First-principles data

(110) ZrTiN$_{2}$ surface (space group P4/mmm, no. 123), 11.0 Å slab / r2SCAN / mean density of states in a window of roughly ±0.2 eV centred on E$_{F}$: 0.433 states/eV per atom
(11$\bar{2}$0) MoVN$_{2}$ surface (space group P$\bar{6}$m2, no. 187), 5.6 Å slab / LDA / mean density of states in a window of roughly ±0.2 eV centred on E$_{F}$: 0.712 states/eV per atom
NiCoB (space group Fmmm, no. 69) / PBEsol / mean density of states in a window of roughly ±0.2 eV centred on E$_{F}$: 0.799 states/eV per atom / spin polarisation of the electronic states near the Fermi level: -16.05 % / largest atomic spin magnetic moment: 0.573 Bohr magnetons
Na6ZnSn2 (space group C2/m), (010) surface, 8.2 Å film / PBE+D3(BJ) / mean density of states in a window of roughly ±0.2 eV centred on E$_{F}$: 0.398 states/eV per atom
(101) Pb$_{2}$Rh surface (space group I4/mcm, no. 140), 4.4 Å slab / r2SCAN / mean density of states in a window of roughly ±0.2 eV centred on E$_{F}$: 0.745 states/eV per atom
Mo$_{2}$Nb (space group P$\bar{3}$m1, no. 164) / PBEsol / mean density of states in a window of roughly ±0.2 eV centred on E$_{F}$: 0.536 states/eV per atom
Bi$_{2}$YLi$_{3}$ (space group P$\bar{3}$m1, no. 164) / PBEsol (remark: doubtful) / mean density of states in a window of roughly ±0.2 eV centred on E$_{F}$: 0.075 states/eV per atom
trigonal barium disilicide / PBE / mean density of states in a window of roughly ±0.2 eV centred on E$_{F}$: 0.382 states/eV per atom
MnP-type NiSi (space group Pnma), (001) surface, 11.0 Å film / PBEsol / mean density of states in a window of roughly ±0.2 eV centred on E$_{F}$: 0.371 states/eV per atom
(010) NbTa$_{2}$Te$_{6}$ surface (space group C2/m, no. 12), 5.4 Å slab / r2SCAN / mean density of states in a window of roughly ±0.2 eV centred on E$_{F}$: 0.596 states/eV per atom
(100) copper diselenide surface (space group Pnnm, no. 58), 12.5 Å slab / PBE / mean density of states in a window of roughly ±0.2 eV centred on E$_{F}$: 0.461 states/eV per atom
MoTiC (space group I$\bar{4}$m2, no. 119) / r2SCAN / mean density of states in a window of roughly ±0.2 eV centred on E$_{F}$: 0.528 states/eV per atom
(100) AlCuRu$_{2}$ surface (space group Pmn2$_{1}$, no. 31), 6.5 Å slab / PBE / mean density of states in a window of roughly ±0.2 eV centred on E$_{F}$: 0.841 states/eV per atom
(11$\bar{2}$0) NiPtSi surface (space group P3m1, no. 156), 7.8 Å slab / PW91 / mean density of states in a window of roughly ±0.2 eV centred on E$_{F}$: 0.564 states/eV per atom
AgInSn (space group Amm2), (010) surface, 5.2 Å film / PBE / mean density of states in a window of roughly ±0.2 eV centred on E$_{F}$: 0.497 states/eV per atom
(110) monoclinic cobalt monogermanide surface, 10.6 Å slab / BLYP / mean density of states in a window of roughly ±0.2 eV centred on E$_{F}$: 0.762 states/eV per atom
(10$\bar{1}$0) Pd$_{6}$GeSi$_{2}$ surface (space group P$\bar{6}$2m, no. 189), 17.0 Å slab / r2SCAN / mean density of states in a window of roughly ±0.2 eV centred on E$_{F}$: 0.209 states/eV per atom
TiMo2 (space group Fmmm), (010) surface, 9.1 Å film / r2SCAN / mean density of states in a window of roughly ±0.2 eV centred on E$_{F}$: 0.995 states/eV per atom
(001) TiGeSi surface (space group C2/c, no. 15), 10.8 Å slab / r2SCAN+rVV10 / mean density of states in a window of roughly ±0.2 eV centred on E$_{F}$: 0.602 states/eV per atom
hcp Ru (space group P63/mmc), (0001) surface, 6.4 Å film / PBE / mean density of states in a window of roughly ±0.2 eV centred on E$_{F}$: 0.953 states/eV per atom
MgAl2 (space group Cmcm), (100) surface, 6.2 Å film / r2SCAN (remark: doubtful) / mean density of states in a window of roughly ±0.2 eV centred on E$_{F}$: 0.504 states/eV per atom
alpha′-Ag3In (space group Pm-3m) / PBE / mean density of states in a window of roughly ±0.2 eV centred on E$_{F}$: 0.308 states/eV per atom / Fermi velocity averaged over the Fermi surface: 12.22 10⁵ m/s
niobium diselenide (space group P6$_{3}$/mmc, no. 194), 2D slab, 4-layer slab / r2SCAN / mean density of states in a window of roughly ±0.2 eV centred on E$_{F}$: 0.667 states/eV per atom
TiAl2 (space group Cmmm), (010) surface, 6.0 Å film / r2SCAN / mean density of states in a window of roughly ±0.2 eV centred on E$_{F}$: 0.370 states/eV per atom
FeNi, (110) thin film, thickness ≈ 9 Å, indexed as {100} in the underlying cubic cell, Ru substituted for the outermost Fe / PW91 (remark: doubtful) / mean density of states in a window of roughly ±0.2 eV centred on E$_{F}$: 1.132 states/eV per atom / spin polarisation of the electronic states near the Fermi level: -15.02 %
CeRu2Si2 (space group I4/mmm) / PBE (remark: doubtful) / mean density of states in a window of roughly ±0.2 eV centred on E$_{F}$: 1.147 states/eV per atom / spin polarisation of the electronic states near the Fermi level: 37.43 %
(001) Sn$_{4}$Pt surface (space group Ccce, no. 68), 9.8 Å slab / WC / mean density of states in a window of roughly ±0.2 eV centred on E$_{F}$: 0.571 states/eV per atom
PtGe2 (space group Pnnm), (010) surface, 15.5 Å film / LDA / mean density of states in a window of roughly ±0.2 eV centred on E$_{F}$: 0.457 states/eV per atom
(010) VTiTa$_{2}$C$_{4}$ surface (space group C2/m, no. 12), 7.7 Å slab / r2SCAN / mean density of states in a window of roughly ±0.2 eV centred on E$_{F}$: 0.381 states/eV per atom
VNbC2 (space group P-6m2), (11-20) surface, 9.1 Å film / r2SCAN / mean density of states in a window of roughly ±0.2 eV centred on E$_{F}$: 0.591 states/eV per atom
B20 MnSi (space group P213), (001) surface, 6.8 Å film / LDA / mean density of states in a window of roughly ±0.2 eV centred on E$_{F}$: 0.651 states/eV per atom / spin polarisation of the electronic states near the Fermi level: -14.29 % / largest atomic spin magnetic moment: 3.160 Bohr magnetons
Nb2CS2 (space group R-3m), sheet, 1 layer / r2SCAN / mean density of states in a window of roughly ±0.2 eV centred on E$_{F}$: 0.301 states/eV per atom